Pd5SnSe in P4/mmm
functional: r²SCAN
average imaginary part of the interband relative permittivity (800–2500 nm): 30